Computed values

Compound, Space group, System, Method, Remark, Result
Li2MnSiO4, Pmn21, "Cu substituting for Mn, 1 in 4", AM05, "doubtful: the moment doesn't fit the electron count, so bands are partly filled on this k-mesh", net spin moment of the cell 14.7 μB; largest spin moment on one atom 3.828 μB
ordered Hg0.25Zn0.75S0.625Se0.375, R3m, "As_Se center (site 1 of 3), substitution level 1/9", PET-OMat-S (machine-learned potential), -, substitution energy 1.9 eV
V12Ga3Sn, Pmmm, -, r²SCAN, -, lattice constant a 4.821 Å; lattice constant b 4.828 Å; lattice constant c 9.515 Å
Sn3In5Au4, I-42m, -, PET-OMAD-S (machine-learned potential), -, bulk modulus 68 GPa
Sc2Ge3S3Te3, R3m, "Pb_Sc center (3-fold site), substitution level 1/6", vdW-DF2, -, density of states within about 0.4 eV of the Fermi level 0.183 states/eV per atom
ordered PbS0.5Se0.375Te0.125, P-1, "neutral V_S center (site 2 of 2), 32 atoms per supercell", LDA, -, computed gap between filled and empty levels 0.159 eV
VNa2KO4, -, "(100)-cut slab, around 14 Å in thickness, indices relative to the ordered structure's axes, outermost O exchanged for S", vdW-DF3-opt2, -, electron affinity 4.5 eV
Al5InAs6, C2, "neutral As_In center, supercell size: 48 atoms, reference: pure elements", HSE06, -, formation energy 2.1 eV
SnMg4Te5, Imm2, -, PBEsol0, -, computed band gap 2.3 eV
GaRhSe3, P2_1/m, -, HSE06+D3, -, computed smallest direct gap 1.777 eV
ZnNiHf2N, P4/nmm, "(100) surface, film thickness 6.8 Å", r2SCAN+SOC, doubtful: it includes the strain energy of another functional's geometry, surface energy 1.9 J/m2
Pd3YMg2, P4/mmm, "La_Y center, substitution level 1/4", GGA-PBEsol, -, density of states within about 0.4 eV of the Fermi level 0.449 states/eV per atom
TiLi2F6, P-31m, "neutral V_Li center, supercell size: 27 atoms, reference: pure elements", GGA-PBEsol, -, formation energy 7.1 eV
Ti3CN2, P2_1/m, "Si_C center, substitution level 1/4", GGA-PBEsol, -, density of states within about 0.4 eV of the Fermi level 0.377 states/eV per atom
LaHBr2, P63/mmc, "neutral O interstitial, 32-atom cell", TPSSh, -, computed widest gap near the Fermi level 4.689 eV; computed gap between filled and empty levels 4.689 eV
PbFCl-type NdSeF, -, -, GGA-PBEsol, -, computed band gap 0.3 eV
ordered NbMo1.5W0.5CrN2, I4mm, -, r²SCAN, doubtful, density of states within about 0.4 eV of the Fermi level 0.412 states/eV per atom; spin polarisation near the Fermi level 10.11 %; largest spin moment on one atom 2.623 μB; energy of mixing from NbMo2CrN2 and NbW2CrN2 in the P4mm structure -2.299 meV/atom
Al3B2P3As2, R3m, "neutral Al_B center (next to 1 P), supercell size: 70 atoms, reference: pure elements", GGA-PBEsol, -, formation energy -1.0 eV
MnSb2, Pa-3, "(111) surface, 7.5 Å film", r²SCAN, -, magnetic moment 1.1 μB/atom
Ti3MoCo2Si3, Amm2, -, HSE06, doubtful: it includes the strain energy of another functional's geometry, formation energy -0.6 eV/atom
Pb2FeC6N6, P-3, "two-dimensional crystal, 2L", LDA+U, -, ionization potential 5.1 eV
NbTiPb2O6, Fm-3m, "Bi_Pb center, substitution level 1/8", r2SCAN+SOC, -, substitution energy 1.5 eV
ScGeSe, P4/nmm, "(100) surface, film thickness 9.2 Å", N12, -, density of states within about 0.2 eV of the Fermi level 0.425 states/eV per atom
LaScFe2O6, R3, "neutral La vacancy, 40-atom cell, from the pure elements", r²SCAN, doubtful, formation energy 9.7 eV